First-principles data

1. tetragonal ZnSi5As2 (P-4m2): HSE06 volume 20.9 Å³ per atom
2. tetragonal Sr3W2O7 (I4/mmm), (110) surface plane: r2SCAN surface energy 1.15 J/m²
3. tetragonal Zr5SnTe2 (I4/mcm): linear response in r²SCAN electron-phonon coupling λ 1.10
4. orthorhombic TiO2 (Pbcn): r²SCANh calculated least direct gap 3.60 eV, density 4.33 g/cm³, energy above competing phases 17 meV/atom [expt.: TiO2 (anatase, I41/amd): smallest direct gap 3.5 eV; TiO2 (rutile, P42/mnm): density 4.1 g/cm³ (powder)]